r²SCAN+rVV10 predicts that a Sn_Bi center (site 3 of 3) in ScBi₃Sb₂Te₉ in P3m1, No. 156 (substituted fraction x = 1/9) has a substitution energy of 0.13 eV.
r²SCAN+rVV10 gives H substituting for O in reidite (ZrSiO4) in I41/a (1 in 16) a substitution energy of 6.34 eV.
hybrid DFT (HSE06) gives a Hf_Ti center in titanium indium sulfide (Ti₂InS) in R-3m, No. 166 (substituted fraction x = 1/14) a substitution energy of 0.12 eV.
MACE-MPA-0 (machine-learned potential) predicts that a P_C center in lanthanum lead carbide (La₅Pb₃C) in P6₃/mcm, No. 193 (substituted fraction x = 1/4) has a substitution energy of -2.92 eV.
SCAN+rVV10 predicts that a Cd_Sn center (site 2 of 3) in Mg₄Pd₂Sn₅ intermetallic in P2/m, No. 10 (substituted fraction x = 1/15) (remark: doubtful: it includes the strain energy of another functional's geometry) has a substitution energy of -0.07 eV.
DFT (r2SCAN) predicts that a Pd_Au center in Au₂Cu intermetallic in I4/mmm, No. 139 (substituted fraction x = 1/18) has a substitution energy of -0.43 eV.
OFR2 predicts that Pt substituting for Pd (site 1 of 5) in MgPd14Sb in P4/mmm (1 in 28) (remark: doubtful: it includes the strain energy of another functional's geometry) has a substitution energy of -0.11 eV.
hybrid DFT (HSE06) predicts that a Cl_Br center in hexagonal LaBr₃ (substituted fraction x = 1/18) (remark: doubtful: it includes the strain energy of another functional's geometry) has a substitution energy of -0.41 eV.
DFT (r2SCAN) predicts that a Zr_Al center (4-fold site) in brownmillerite Ca₂Al₂O₅ (substituted fraction x = 1/8) has a substitution energy of 2.03 eV.
PET-MAD-S 1.6 (machine-learned potential) gives a S_P center in B₄PAs₂Sb in Pmm2, No. 25 (substituted fraction x = 1/8) a substitution energy of 1.01 eV.
optB88-vdW predicts that a Zn_Ni center in copper nickel phosphide (CuNiP) in F-43m, No. 216 (substituted fraction x = 1/8) (remark: doubtful: it includes the strain energy of another functional's geometry) has a substitution energy of 0.51 eV.
DFT-LDA gives a Na_Hf center in AlB2-type HfB₂ (substituted fraction x = 1/8) (remark: doubtful: it includes the strain energy of another functional's geometry) a substitution energy of 4.85 eV.
SevenNet-l3i5 (machine-learned potential) predicts that a Ru_V center in Cr3Si-type V₃Pt (substituted fraction x = 1/24) has a substitution energy of -0.58 eV.
DFT (PBEsol) predicts that a Ca_Ru center in FeSi-type RuSi (substituted fraction x = 1/16) has a substitution energy of 2.48 eV.
DFT (r2SCAN) gives a Zn_Hg center in Cd₅HgSeTe₅ in P3m1, No. 156 (substituted fraction x = 1/4) a substitution energy of -0.71 eV.
DFT-LDA gives a N_Se center (next to 2 Ti and 1 Zr) in ordered Zr₀.₅Ti₀.₅Se₂ in P2/m, No. 10 (substituted fraction x = 1/16) a substitution energy of 0.06 eV.